* hafnium oxide (HfO2) (Pca2_1, orthorhombic), nearest-neighbor Sc_Hf–H_i pair, charge -1, spin 1/2, about C1 symmetry, nucleus: Hf with 7 O at 2.04 to 2.26 Å, 2.6 Å from the atom with the most spin: hybrid DFT (HSE06) (remark: hardly checked against measurements for such a metal; this charge is never the stable one; the electron may be partly the host's own; the orbital term is left out, and may be large; the isotropic part lacks core polarization) principal ¹⁷⁷Hf hyperfine value (smallest in size) 3.82 MHz, principal ¹⁷⁷Hf hyperfine value (middle in size) 5.90 MHz, principal ¹⁷⁷Hf hyperfine value (largest in size) 32.8 MHz